| Formula | Symmetry | System | Method | Remark | Nuclear quadrupole coupling constant C_Q of ⁴⁷Ti [MHz] |
|---|---|---|---|---|---|
| anatase titanium dioxide | No. 141 | Ti-site Co, charge -1, spin 2, about Cs symmetry, nucleus: Ti with 6 O at 1.87 to 2.00 Å, 3.78 Å from the atom with the most spin | DD-PBE0 on HSE06 geometries | not checked against measurements | -10.3 |